Computed values

Formula  Case  Theory  Remark  Result
methylated amorphous SiO2 (a model of SiOCH), with 2.8 Si-CH3 and 1.4 OH per nm²  reaction O-H* + Ru(tmm)(CO)3 → O-Ru(CO)3(tmm·H)* (Ru(tmm)(CO)3 = tricarbonyl(trimethylenemethane)ruthenium) at a full inhibitor layer of (dimethylamino)dimethyl(octyl)silane (bound by SiMe2(nOct)(NMe2) + H* → SiC10H23* + C2H7N; 0.7 per nm²), 1.45 nm² cell, gas at 10 Pa  transition-state theory on HSE06-D3(BJ)//r2SCAN+rVV10  not checked against measurements; one patch of a glass that a learned potential made; the product can fall back, so it assumes a further step that takes 1 s; the slab may have a lower form; with estimated vibrations  log10 of the net rate per site in s⁻¹, ignoring competing reactions (150 °C) -31.9; log10 of the net rate per site in s⁻¹, ignoring competing reactions (250 °C) -28.4; log10 of the net rate per site in s⁻¹, ignoring competing reactions (350 °C) -26.1
bare W(110)  reaction Hf(NEtMe)4 → Hf(NEtMe)3* + NEtMe* (Hf(NEtMe)4 = tetrakis(ethylmethylamido)hafnium) at a full inhibitor layer of 3-hexyne (bound by hexyne → C6H9* + ½ H2; 3.4 per nm²), less one molecule per cell,, 1.48 nm² cell, gas at 10 Pa  transition-state theory on rev-vdW-DF2//r2SCAN+rVV10  not checked against measurements; from a constrained structure, not a true saddle; the final products' energy is unknown; with estimated vibrations  log10 of the net rate per site in s⁻¹, ignoring competing reactions (150 °C) -56.3; log10 of the net rate per site in s⁻¹, ignoring competing reactions (250 °C) -46.9; log10 of the net rate per site in s⁻¹, ignoring competing reactions (350 °C) -40.5
amorphous Al2O3 with 7.2 OH per nm²  reaction O-H* + Ru(tmm)(CO)3 → O-Ru(CO)3(tmm·H)* (Ru(tmm)(CO)3 = tricarbonyl(trimethylenemethane)ruthenium) at a full inhibitor layer of (dimethylamino)trimethylsilane (bound by SiMe3(NMe2) + H* → SiC3H9* + C2H7N; 2.7 per nm²), less one molecule per cell,, 1.11 nm² cell, gas at 10 Pa  transition-state theory on optB88-vdW//r2SCAN+rVV10  not checked against measurements; one patch of a glass that a learned potential made; the product can fall back, so it assumes a further step that takes 1 s; the slab has a lower form; with estimated vibrations  log10 of the net rate per site in s⁻¹, ignoring competing reactions (150 °C) -6.5; log10 of the net rate per site in s⁻¹, ignoring competing reactions (250 °C) -7.9; log10 of the net rate per site in s⁻¹, ignoring competing reactions (350 °C) -8.9
amorphous Si3N4 with 4.3 NH2 and 4.3 NH per nm²  reaction CH3O3S* + H2O → MeSO3H + OH* at a full inhibitor layer of methanesulfonic acid (bound by MeSO3H + NH2* → CH3SO3* + NH3; 3.4 per nm²), 1.16 nm² cell, gas at 10 Pa  transition-state theory on optB88-vdW//r2SCAN+rVV10  r2SCAN+rVV10 missed its lab check on layers' densities and losses; its edge-sharing tetrahedra may be unusually reactive; one patch of a glass that a learned potential made; the loss may only thin the layer; the slab has a lower form  log10 of the net rate per site in s⁻¹, ignoring competing reactions (150 °C) -13.3; log10 of the net rate per site in s⁻¹, ignoring competing reactions (250 °C) -10.7; log10 of the net rate per site in s⁻¹, ignoring competing reactions (350 °C) -8.8; log10 of the net rate per site in s⁻¹, ignoring competing reactions (450 °C) -7.5
Mo(110) (clean surface)  reaction Mo(C6H6)2 → C12H11Mo* + H* (by C-H scission) at a full inhibitor layer of aniline (bound by aniline → C6H6N* + ½ H2; 2.6 per nm²), less one molecule per cell,, A = 1.54 nm², P = 10 Pa  transition-state theory on r2SCAN+rVV10  not checked against measurements; a structure isn't fully relaxed; with estimated vibrations  log10 of the net rate per site in s⁻¹, ignoring competing reactions (150 °C) 4.2; log10 of the net rate per site in s⁻¹, ignoring competing reactions (250 °C) 4.2; log10 of the net rate per site in s⁻¹, ignoring competing reactions (350 °C) 4.1
bare Ru(0001)  reaction Ru(tmm)(CO)3 → Ru(tmm)(CO)2* + CO* (Ru(tmm)(CO)3 = tricarbonyl(trimethylenemethane)ruthenium) at a full inhibitor layer of pyridine (bound by pyridine → pyridine*; 2.5 per nm²), less one molecule per cell,, 1.57 nm² cell, gas at 10 Pa  transition-state theory on r2SCAN+rVV10  not checked against measurements; with estimated vibrations  log10 of the net rate per site in s⁻¹, ignoring competing reactions (150 °C) 4.2; log10 of the net rate per site in s⁻¹, ignoring competing reactions (250 °C) 4.2; log10 of the net rate per site in s⁻¹, ignoring competing reactions (350 °C) 4.0
amorphous HfO2 with 6.7 OH per 100 Å² of surface  reaction [CH3S]* + Hf(NMe2)4 → NMe2* + [CH3S]Hf(NMe2)3 (Hf(NMe2)4 = tetrakis(dimethylamido)hafnium) at a full inhibitor layer of methanethiol (bound by MeSH + OH* → CH3S* + H2O; 3.3 per nm²), less one molecule per cell,, A = 1.19 nm², P = 10 Pa  transition-state theory on ωB97M-V//r2SCAN+rVV10  not checked against measurements; from a constrained structure, not a true saddle; in the adsorbed product the ligand only bridges to the surface; one patch of a glass that a learned potential made; the products lie above the transition state; with estimated vibrations  log10 of the net rate per site in s⁻¹, ignoring competing reactions (150 °C) 0.3; log10 of the net rate per site in s⁻¹, ignoring competing reactions (250 °C) 0.8; log10 of the net rate per site in s⁻¹, ignoring competing reactions (350 °C) 1.1
clean (100)-oriented TiN surface  reaction WF6 → WF5* + F* at a full inhibitor layer of acetylacetone (enol) (bound by Hacac → C5H7O2* + ½ H2; 3.4 per nm²), less one molecule per cell,, A = 1.78 nm², P = 10 Pa  transition-state theory on optB88-vdW//r2SCAN+rVV10  not checked against measurements; from a constrained structure, not a true saddle; its electronic state is in doubt; the adsorbed precursor is ionized, so this holds only at about one per cell; the rate leaves out the wait in a deeper state, so may be far too fast; the top may be a constrained point on the way into the layer; with estimated vibrations  log10 of the net rate per site in s⁻¹, ignoring competing reactions (250 °C) 4.1; log10 of the net rate per site in s⁻¹, ignoring competing reactions (400 °C) 4.1; log10 of the net rate per site in s⁻¹, ignoring competing reactions (550 °C) 3.9